Crystal  Symmetry  Case  Functional  Remark  Result
Hg2Zn5S7  I-4m2  -  DFT-PBEsol  -  crystal density 5.426 g cm⁻³; average distance from each atom to its closest neighbor 2.370 Å; unit cell dimension a 3.865 Å; lattice parameter c 39.02 Å; average distance from the S site to its 4 nearest neighbors 2.385 Å
HgCd6Se5Te2  R3m  -  DFT-PBEsol  -  mean atomic volume 30.0 Å3/atom
HfTaV2Ge2  P4mm  -  DFT-r2SCAN  -  mean atomic volume 15.7 Å3/atom
C22H12S4  P-1  P = 1 GPa  r2SCAN+rVV10  -  electron band mass 2.93 m0
C4H4N8O2  P2_1/c  -  HISS  -  calculated band gap 4.02 eV
KScSeTe  R3m  -  DFT-HSE06  -  mean atomic volume 29.2 Å3/atom
In2Al2PAs3  Cmm2  biaxial ε_∥ = -1.5%, (001) plane  DFT-r2SCAN  -  ΔE vs. the undeformed cell 3.696 meV per atom; ⟨σ_∥⟩ (tension positive) -1.612 GPa
Al2Ti2O7  C2/m  -  DFT-PBEsol  -  E_f -2.97 eV per atom
UV2O6  C2/m  -  MACE-MPA-0 (machine-learned potential)  -  lowest optical phonon frequency at Γ (imaginary shown as negative) 92.97 1/cm
CsPbI3  Cmcm  in the TlPbI3 lattice  LAK  doubtful  directional harmonic mean hole mass ⟨1/m_h*⟩⁻¹ 0.553 m0
HfNbS3Te  P3m1  -1.5% uniaxial strain along [1-100]  r2SCAN+rVV10  -  unit cell dimension a 3.534 Å; lattice parameter c 12.33 Å; crystal density 6.109 g cm⁻³; average distance from each atom to its closest neighbor 2.554 Å; shortest Hf–X distance (X in the first shell) 2.482 Å; largest Hf–ligand distance in the first coordination shell 2.484 Å
TiBr2I2  Cmmm  -  TASK  -  calculated E_g (direct) 0.832 eV
RbMgCuTe2  I-4m2  +3% uniaxial deformation along [110]  DFT-PBEsol  -  electron band mass 0.16 m0
HfNi4S4  I-42m  biaxial ε_∥ = +0.5%, (110) plane  DFT-PBEsol  -  calculated band gap 0.00 eV
Rb4CuAu3O8  Cm  P = 1.5 GPa  DFT-HSE06  -  largest Rb–ligand distance in the first coordination shell 3.046 Å; volumetric strain -6.286 %
MgCd2ZnTe4  R3m  -  DFT-HSE06  -  calculated band gap 1.82 eV
orthorhombic YCrO3  -  +1.6% uniaxial deformation along [100]  DFT-r2SCAN  not the ground state  mean atomic volume 11.0 Å3/atom
Pb2SeTe  P4/mmm  -  GFN1-xTB (tight binding)  -  mean atomic volume 28.3 Å3/atom
MoCoSi  F-43m  -  DFT-PBEsol  -  density of states N(E) averaged over approximately E_F ± 0.2 eV 1.411 states/eV per atom; mean carrier speed at the Fermi energy 1.869 10⁵ m/s; spin polarisation of the electronic states near the Fermi level 27.61 %; Hill-averaged shear modulus G_H 89.67 GPa; Hill-averaged Young's modulus 237.2 GPa; maximum site-projected spin moment 0.267 μ_B
ordered Ta0.5Nb0.5Pd3  P-6m2  biaxial ε_∥ = +1%, (11-20) plane  WC  -  density of states N(E) averaged over approximately E_F ± 0.2 eV 0.519 states/eV per atom
Ag2PdO2  Immm  -  DFT-HSE06  -  calculated band gap 1.13 eV
Rb2CdGeSe4  I-4  33% unlike-species pairs, I-4 ordering  PBEsol0  -  calculated band gap 2.15 eV
Hf2Ti3Fe  R-3m  -  MACE-MPA-0 (machine-learned potential)  without LO-TO splitting  highest phonon wavenumber at q = 0 (without LO–TO splitting) 253 1/cm
C4H8Cl2N8Zn  P2_1/c  P = 6 GPa  r2SCAN+D3(BJ)  -  electron band mass 1.94 m0
C4H6N6S3  C2/c  -  rVV10  without LO-TO splitting  highest phonon wavenumber at q = 0 (without LO–TO splitting) 3431 1/cm
BaYPt4  F-43m  -  DFT-r2SCAN  -  E_f -0.92 eV per atom
Co2PtPd  P4/mmm  +1% uniaxial deformation along [001]  DFT-HSE06  -  calculated band gap 0.00 eV
CeNi  Pm-3m  -  MACE-MPA-0 (machine-learned potential)  without LO-TO splitting  highest phonon wavenumber at q = 0 (without LO–TO splitting) 107 1/cm
Hf4Mo  R-3m  -  HSEsol  -  density of states N(E) averaged over approximately E_F ± 0.2 eV 0.513 states/eV per atom
ScRh2CoB  P4/mmm  -  DFT-PBEsol  -  density of states N(E) averaged over approximately E_F ± 0.2 eV 0.442 states/eV per atom; spin polarisation of the electronic states near the Fermi level -51.55 %; maximum site-projected spin moment 0.798 μ_B
RuRh4Ni5  P3m1  biaxial ε_∥ = +2.25%, (0001) plane  DFT-r2SCAN  -  relative change in the (0001) interplanar spacing -1.710 %
CoPt2Ni8  C2/m  -  SevenNet-0 (machine-learned potential)  without LO-TO splitting  highest phonon wavenumber at q = 0 (without LO–TO splitting) 265 1/cm